According to optB88-vdW//rev-vdW-DF2, the reaction SiH3N(CH3)2* → N(CH3)2* + SiH3* on Si-terminated NiSi2(111) precovered with 3.5 N(CH3)2 per nm² (1.15 nm² cell) (remark: the same calculation in rev-vdW-DF2 missed its lab check on clean surfaces' barriers; the layer rearranges into a higher form than its reference, and a lower one may exist; it binds differently on the clean surface; the clean surface's value is doubtful) has an energy of the transition state less that on the clean surface, both relative to the gas of 1.44 eV. According to r2SCAN+rVV10//rev-vdW-DF2, WOF4(ads) → WOF3(ads) + F(ads) on Si-terminated tetragonal WSi2(112), N(CH3)2-precovered at 3.2 nm⁻² (slab area 1.24 × 10⁻¹⁴ cm² per cell) (remark: the same calculation in rev-vdW-DF2 missed its lab check on clean surfaces' barriers; DFT didn't follow the whole path; the clean surface's value is doubtful) has an energy of the transition state less that on the clean surface, both relative to the gas of 0.50 eV. At the r2SCAN+rVV10//rev-vdW-DF2 level, the reaction CH3OH* → CH3O* + H* on Ir(211) precovered with 1.6 hfac per nm² (1.82 nm² cell, hfac: hexafluoroacetylacetonate) (remark: the same calculation in rev-vdW-DF2 missed its lab check on clean surfaces' barriers; the clean surface's cell may differ in width) shows an energy of the transition state less that on the clean surface, both relative to the gas of -0.29 eV. According to rev-vdW-DF2, the Langmuir–Hinshelwood step H2O* + F* → HF* + OH* on the (321) surface of Mo precovered with 10.8 F per nm² (slab area 1.11 × 10⁻¹⁴ cm² per cell) (remark: this method missed its lab check on clean surfaces' barriers; it binds differently on the clean surface) has an energy of the transition state less that on the clean surface, both relative to the gas of 1.28 eV. According to rev-vdW-DF2, the elementary step Al(N(CH3)2)3* → Al(N(CH3)2)2* + N(CH3)2* on a CO-precovered (8.5 nm⁻²) Al/Ni-terminated NiAl(110) slab (slab area 1.64 × 10⁻¹⁴ cm² per cell) (remark: this method missed its lab check on clean surfaces' barriers; the surface itself rearranges; it binds differently on the clean surface) has an energy of the transition state less that on the clean surface, both relative to the gas of 2.11 eV. According to optB88-vdW//rev-vdW-DF2, Si2Cl6(ads) → SiCl2SiCl3(ads) + Cl(ads) on Si-terminated tetragonal MoSi2(112), C6H6-precovered at 1.8 nm⁻² (slab area 1.65 × 10⁻¹⁴ cm² per cell) (remark: the same calculation in rev-vdW-DF2 missed its lab check on clean surfaces' barriers; the clean surface's cell may differ in width; the clean surface's value is doubtful; it binds differently on the clean surface) has an energy of the transition state less that on the clean surface, both relative to the gas of 0.10 eV. At the r2SCAN+rVV10//rev-vdW-DF2 level, Cl transfer to the surface (Si2Cl6* → SiCl2SiCl3* + Cl*) on the Si-terminated TaSi2(10-12) slab with a preadsorbed I layer of 5.2 atoms nm⁻² (slab area 1.53 × 10⁻¹⁴ cm² per cell) (remark: the same calculation in rev-vdW-DF2 missed its lab check on clean surfaces' barriers; the saddle has no imaginary mode on a rigid slab; it binds differently on the clean surface) shows an energy of the transition state less that on the clean surface, both relative to the gas of 1.21 eV. According to r2SCAN+rVV10//rev-vdW-DF2, the decomposition of TaF* to Ta* and F* on the (110) surface of Al3Ta, Al-terminated and precovered with 8.6 F per nm² (slab area 1.4 × 10⁻¹⁴ cm² per cell) (remark: the same calculation in rev-vdW-DF2 missed its lab check on clean surfaces' barriers; the barrier may be too high, as the path starts above the reactants' lowest state; the saddle has no imaginary mode on a rigid slab; the surface itself rearranges; the layer rearranges into a higher form than its reference, and a lower one may exist) has an energy of the transition state less that on the clean surface, both relative to the gas of 1.55 eV. According to r2SCAN+rVV10//rev-vdW-DF2, the reaction N2H4* → 2 NH2* on Rh(211) precovered with 1.7 hfac per nm² (1.78 nm² cell, hfac: hexafluoroacetylacetonate) (remark: the same calculation in rev-vdW-DF2 missed its lab check on clean surfaces' barriers; the layer has a lower arrangement that the search missed; the search may have missed a lower arrangement of the layer; the slab's lower magnetic state isn't used; the clean surface's cell may differ in width) has an energy of the transition state less that on the clean surface, both relative to the gas of -0.38 eV. At the rev-vdW-DF2 level, CH3CH2OH* dissociation to CH2CH2OH* and H* on the Ru(0001) surface at a Cp precoverage of 1.9 nm⁻² (slab area 1.59 × 10⁻¹⁴ cm² per cell) (remark: this method missed its lab check on clean surfaces' barriers; the clean surface's cell may differ in width) shows an energy of the transition state less that on the clean surface, both relative to the gas of 0.29 eV. At the optB88-vdW//rev-vdW-DF2 level, scission of Si3H8* into SiH3SiH2* and SiH3* on Si-terminated TiSi2 (111) in the C54 structure, precovered with 4.4 CH3CH(CH3)O per nm² (slab area 1.36 × 10⁻¹⁴ cm² per cell) (remark: the same calculation in rev-vdW-DF2 missed its lab check on clean surfaces' barriers; the layer has a lower arrangement that the search missed; the saddle has no imaginary mode on a rigid slab; the surface itself rearranges; counts from the reactant's rearranged layer; the top may be too high, as its layer is in a higher form than the reactant's; the search may have missed a lower arrangement of the layer; it binds differently on the clean surface) shows an energy of the transition state less that on the clean surface, both relative to the gas of 2.51 eV. According to RPBE//rev-vdW-DF2, H transfer to the surface (SiH2I2* → SiHI2* + H*) on the Si-terminated CoSi2(111) slab with a preadsorbed Cl layer of 9.0 atoms nm⁻² (slab area 1.12 × 10⁻¹⁴ cm² per cell) (remark: the surface itself rearranges; the layer rearranges into a higher form than its reference, and a lower one may exist; may include a further rebuilding of the surface; the clean surface's value is doubtful) has an energy of the transition state less that on the clean surface, both relative to the gas of 2.90 eV. According to RPBE//rev-vdW-DF2, the reaction Si2H6* → 2 SiH3* on Ni-terminated δ-Ni2Si(100) (axes b < a < c) precovered with 13.4 Si per nm² (1.05 nm² cell) (remark: the clean surface was searched harder than the layer; it binds differently on the clean surface) has an energy of the transition state less that on the clean surface, both relative to the gas of 2.67 eV. According to r2SCAN+rVV10//rev-vdW-DF2, the reaction Si2Cl6* → 2 SiCl3* on Ni/Si-terminated NiSi(111) precovered with 1.9 Me-amd per nm² (1.54 nm² cell, Me-amd: N,N'-dimethylacetamidinate) (remark: the same calculation in rev-vdW-DF2 missed its lab check on clean surfaces' barriers; the search may have missed a lower arrangement of the layer; only an estimate, as no saddle converged; the clean surface's cell may differ in width; the clean surface's value is doubtful) has an energy of the transition state less that on the clean surface, both relative to the gas of -0.05 eV. According to RPBE//rev-vdW-DF2, the reaction Cu(hfac)(cod)* → Cu(CF3C(O)CC(CF3)O)(cod)* + H* on Al-terminated θ-CuAl2(001) precovered with 1.6 hfac per nm² (1.83 nm² cell, cod: 1,5-cyclooctadiene, hfac: hexafluoroacetylacetonate) (remark: the surface itself rearranges; the layer rearranges into a higher form than its reference, and a lower one may exist; the clean surface was searched harder than the layer; it binds differently on the clean surface) has an energy of the transition state less that on the clean surface, both relative to the gas of 1.56 eV. At the r2SCAN+rVV10//rev-vdW-DF2 level, the reaction SiHCl3* → SiHCl2* + Cl* on Si-terminated MnP-type RhSi(011) (axes b < a < c) precovered with 7.6 Cl per nm² (slab area 1.58 × 10⁻¹⁴ cm² per cell) (remark: the same calculation in rev-vdW-DF2 missed its lab check on clean surfaces' barriers; the layer rearranges into a higher form than its reference, and a lower one may exist; the clean surface's value is doubtful; it binds differently on the clean surface) shows an energy of the transition state less that on the clean surface, both relative to the gas of 2.19 eV. According to optB88-vdW//rev-vdW-DF2, the reaction Si2Cl6* → 2 SiCl3* on Co/Si-terminated CoSi(100) precovered with 6.8 Cl per nm² (1.17 nm² cell) (remark: the same calculation in rev-vdW-DF2 missed its lab check on clean surfaces' barriers; the layer rearranges into a higher form than its reference, and a lower one may exist; only an estimate, as no saddle converged; it binds differently on the clean surface) has an energy of the transition state less that on the clean surface, both relative to the gas of 4.57 eV. At the r2SCAN+rVV10//rev-vdW-DF2 level, the reaction HCl* → Cl* + H* on Si-terminated Mo3Si(110) precovered with 8.9 Cl per nm² (slab area 1.35 × 10⁻¹⁴ cm² per cell) (remark: the same calculation in rev-vdW-DF2 missed its lab check on clean surfaces' barriers; the layer rearranges into a higher form than its reference, and a lower one may exist; the clean surface's value is doubtful) shows an energy of the transition state less that on the clean surface, both relative to the gas of 1.25 eV. According to RPBE//rev-vdW-DF2, the reaction SiH2I2* → SiHI2* + H* on Ru/Si-terminated CsCl-type RuSi(110) precovered with 2.1 tmm per nm² (0.97 nm² cell, tmm: trimethylenemethane) (remark: the surface itself rearranges; the layer rearranges into a higher form than its reference, and a lower one may exist; the barrier may be too low, as DFT didn't follow the whole path; the clean surface's value is doubtful) has an energy of the transition state less that on the clean surface, both relative to the gas of 0.81 eV. According to optB88-vdW//rev-vdW-DF2, the reaction Ti(N(CH3)2)2Cl2* → Ti(CH3NCH2)(N(CH3)2)Cl2* + H* on Al-terminated Al3Ti(110) precovered with 7.1 CH3 per nm² (slab area 1.4 × 10⁻¹⁴ cm² per cell) (remark: the same calculation in rev-vdW-DF2 missed its lab check on clean surfaces' barriers; the layer has a lower arrangement that the search missed; the program warned about an electronic state; the search may have missed a lower arrangement of the layer; the layer is metastable; it binds differently on the clean surface) has an energy of the transition state less that on the clean surface, both relative to the gas of 1.79 eV. At the r2SCAN+rVV10//rev-vdW-DF2 level, the reaction SiH2I2* → SiH2I* + I* on Si-terminated IrSi(011) (axes b < a < c) precovered with 4.4 PF3 per nm² (slab area 1.57 × 10⁻¹⁴ cm² per cell) (remark: the same calculation in rev-vdW-DF2 missed its lab check on clean surfaces' barriers; it binds differently on the clean surface; the clean surface's value is doubtful) shows an energy of the transition state less that on the clean surface, both relative to the gas of 1.33 eV. According to optB88-vdW//rev-vdW-DF2, I transfer to the surface (SiH2I2* → SiH2I* + I*) on the Si-terminated NbSi2(10-12) slab with a preadsorbed Br layer of 6.5 atoms nm⁻² (slab area 1.53 × 10⁻¹⁴ cm² per cell) (remark: the same calculation in rev-vdW-DF2 missed its lab check on clean surfaces' barriers; the surface itself rearranges; the layer rearranges into a higher form than its reference, and a lower one may exist; the barrier may be too low, as DFT didn't follow the whole path; it binds differently on the clean surface) has an energy of the transition state less that on the clean surface, both relative to the gas of 2.57 eV. According to rev-vdW-DF2, SiHCl3* → SiCl3* + H* on Si-terminated PtSi(011) (b < a < c) with 17.7 Pt nm⁻² preadsorbed (slab area 1.58 × 10⁻¹⁴ cm² per cell) (remark: this method missed its lab check on clean surfaces' barriers; the clean surface was searched harder than the layer; the saddle is mainly another motion than the bond's breaking; it binds differently on the clean surface) has an energy of the transition state less that on the clean surface, both relative to the gas of -0.56 eV.